Computed values

PET-OMat-S (machine-learned potential) gives thulium lead germanide (Tm₃PbGe) in Pm-3m, cubic an aggregate compressional wave velocity VP of 3.265 km s⁻¹, an isotropic aggregate VS of 1.837 km s⁻¹ and a Debye temperature from elastic wave velocities of 195.8 K.
MACE-MPA-0 (machine-learned potential) gives titanium platinum boride (Ti₂Pt₆B) in Fm-3m, cubic an aggregate compressional wave velocity VP of 3.986 km s⁻¹, an isotropic aggregate VS of 1.432 km s⁻¹ and a Debye temperature from elastic wave velocities of 196.9 K.
PBEsol gives MnPd2Co in I4/mmm an aggregate compressional wave velocity VP of 5.372 km s⁻¹, an isotropic aggregate VS of 2.878 km s⁻¹ and a Debye temperature from elastic wave velocities of 403.5 K.
SevenNet-0 (machine-learned potential) predicts that lutetium copper oxide (LuCuO₃) in Pm-3m, cubic has an aggregate compressional wave velocity VP of 5.783 km s⁻¹, an isotropic aggregate VS of 3.048 km s⁻¹ and a Debye temperature from elastic wave velocities of 463.4 K.
PET-OMAD-S (machine-learned potential) predicts that the La-Ag compound LaAg₅ in F-43m, cubic has an aggregate compressional wave velocity VP of 3.640 km s⁻¹, an isotropic aggregate VS of 1.765 km s⁻¹ and a Debye temperature from elastic wave velocities of 217.9 K.
PBEsol gives Co2TaAl in P4/mmm (on the lattice of Ti2TaAl) an aggregate compressional wave velocity VP of 3.501 km s⁻¹, an isotropic aggregate VS of 2.179 km s⁻¹ and a Debye temperature from elastic wave velocities of 281.1 K.
PET-OMat-S (machine-learned potential) gives the Ti-Co-Bi compound TiCoBi in F-43m, cubic an aggregate compressional wave velocity VP of 4.621 km s⁻¹, an isotropic aggregate VS of 2.476 km s⁻¹ and a Debye temperature from elastic wave velocities of 312.4 K.
HSEsol gives ruthenium cobalt silicide (Ru₂CoSi) in F-43m, cubic (remark: doubtful: the cell is unstable against strain in DFT) an aggregate compressional wave velocity VP of 6.119 km s⁻¹, an isotropic aggregate VS of 3.013 km s⁻¹ and a Debye temperature from elastic wave velocities of 431.8 K.
PET-MAD-S 1.6 (machine-learned potential) gives Ba₄AsTe₃ in Pm-3m, cubic an aggregate compressional wave velocity VP of 3.439 km s⁻¹, an isotropic aggregate VS of 1.971 km s⁻¹ and a Debye temperature from elastic wave velocities of 187.2 K.
PBEsol gives Cr3Hf2Ta3C8 in P2/m an aggregate compressional wave velocity VP of 6.811 km s⁻¹, an isotropic aggregate VS of 4.066 km s⁻¹ and a Debye temperature from elastic wave velocities of 615.6 K.
MACE-MPA-0 (machine-learned potential) gives the Sc-Ni-Zn compound ScNi₄Zn in F-43m, cubic an aggregate compressional wave velocity VP of 5.472 km s⁻¹, an isotropic aggregate VS of 2.860 km s⁻¹ and a Debye temperature from elastic wave velocities of 405.7 K.
r2SCAN gives the Mn-Fe-Pd-Ni compound MnFe₃PdNi₅ in Pmm2, orthorhombic (remark: doubtful: it relaxed to a cell whose proportions differ from the given one's by over 8%) an aggregate compressional wave velocity VP of 5.570 km s⁻¹, an isotropic aggregate VS of 2.849 km s⁻¹ and a Debye temperature from elastic wave velocities of 416.8 K.
PBEsol gives the Co-Pd-Pt-Ni compound CoPd₂PtNi₄ in P4/mmm, tetragonal an aggregate compressional wave velocity VP of 5.436 km s⁻¹, an isotropic aggregate VS of 2.824 km s⁻¹ and a Debye temperature from elastic wave velocities of 408.9 K.
PBEsol predicts that indium aluminum phosphide (In₃Al₂P₅) in R3m, rhombohedral has an aggregate compressional wave velocity VP of 5.582 km s⁻¹, an isotropic aggregate VS of 3.048 km s⁻¹ and a Debye temperature from elastic wave velocities of 354.4 K.
MACE-MPA-0 (machine-learned potential) predicts that lutetium gallium nitride (Lu₆Ga₂N) in Fm-3m, cubic has an aggregate compressional wave velocity VP of 3.208 km s⁻¹, an isotropic aggregate VS of 1.805 km s⁻¹ and a Debye temperature from elastic wave velocities of 213.3 K.
MACE-MPA-0 (machine-learned potential) predicts that strontium cadmium oxide (Sr₃CdO₄) in Pm-3m, cubic has an aggregate compressional wave velocity VP of 5.579 km s⁻¹, an isotropic aggregate VS of 3.333 km s⁻¹ and a Debye temperature from elastic wave velocities of 431.1 K.
PBEsol predicts that zirconium cobalt nickel silicide (Zr₂Co₃NiSi₄) in C222, orthorhombic has an aggregate compressional wave velocity VP of 7.134 km s⁻¹, an isotropic aggregate VS of 4.012 km s⁻¹ and a Debye temperature from elastic wave velocities of 562.3 K.
PET-OMat-S (machine-learned potential) gives the Np-Pt compound NpPt₂ in Fd-3m, cubic an aggregate compressional wave velocity VP of 3.530 km s⁻¹, an isotropic aggregate VS of 1.759 km s⁻¹ and a Debye temperature from elastic wave velocities of 220.3 K.
PET-OMat-S (machine-learned potential) gives the Li-Ti-Rh-Sn compound LiTiRhSn in F-43m, cubic an aggregate compressional wave velocity VP of 5.318 km s⁻¹, an isotropic aggregate VS of 2.831 km s⁻¹ and a Debye temperature from elastic wave velocities of 376.7 K.
SevenNet-0 (machine-learned potential) predicts that SnZn3 in Pm-3m (on the lattice of SnNi3) has an aggregate compressional wave velocity VP of 5.190 km s⁻¹, an isotropic aggregate VS of 2.264 km s⁻¹ and a Debye temperature from elastic wave velocities of 324.2 K.
PBEsol predicts that Fe2B3 in Cmcm has an aggregate compressional wave velocity VP of 8.435 km s⁻¹, an isotropic aggregate VS of 4.476 km s⁻¹ and a Debye temperature from elastic wave velocities of 764.4 K.
EAM (force field) predicts that TaPd12 in Im-3 has an aggregate compressional wave velocity VP of 4.442 km s⁻¹, an isotropic aggregate VS of 1.851 km s⁻¹ and a Debye temperature from elastic wave velocities of 247.6 K.
PBEsol gives MnFePtNi5 in Amm2 an aggregate compressional wave velocity VP of 5.771 km s⁻¹, an isotropic aggregate VS of 3.138 km s⁻¹ and a Debye temperature from elastic wave velocities of 463.0 K.
r2SCAN predicts that iron cadmium silicide (Fe₂CdSi) in P4/mmm, tetragonal (remark: doubtful: it relaxed to a cell whose proportions differ from the given one's by over 8%) has an aggregate compressional wave velocity VP of 4.869 km s⁻¹, an isotropic aggregate VS of 2.435 km s⁻¹ and a Debye temperature from elastic wave velocities of 341.5 K.